Sr3Al2Bi4 (C2/c, no. 15) | r2SCAN+rVV10 | C44: 16.9 GPa | C55: 17.3 GPa | C66: 20.5 GPa | C15: -1.3 GPa | C25: 3.3 GPa | C35: -6.3 GPa
MgAu4Al2 (P63/mmc, no. 194) | r2SCAN (remark: metallic, and in good metals electrons carry most of the heat) | ratio of bulk modulus to shear modulus: 4.91 | longitudinal elastic wave velocity (vl): 3.60 km/s | shear sound velocity: 1.44 km/s | average sound speed v_avg: 1.63 km/s | Debye temperature (ΘD): 189 K | minimum lattice thermal conductivity κ_min: 0.55 W m⁻¹ K⁻¹
Nb5Al2Sb (I4/mcm, no. 140), antimony-121 Mössbauer spectra | r2SCAN | δ(Sb) relative to InSb: 2.72 mm/s | e²qQ for Sb: -3.32 mm/s | electric field gradient Vzz at Sb: 7.57 ×10²¹ V/m² | ηQ(Sb): 0.00
Sc2NiP (Amm2, no. 38) | r2SCAN | density of states at the Fermi energy: 0.48 per eV per atom